When an isolated pair of neutral Cl and Ar atoms (lowest electronic state found, relative to the separate atoms) is calculated with scalar-relativistic Hartree-Fock (remark: not checked against measurements), the interaction energy (1 Å apart) is 89.85 eV, the interaction energy (1.1 Å apart) is 58.72 eV, the interaction energy (1.2 Å apart) is 39.31 eV, the interaction energy (1.3 Å apart) is 27.24 eV, the interaction energy (1.4 Å apart) is 19.75 eV and the interaction energy (1.5 Å apart) is 15.04 eV.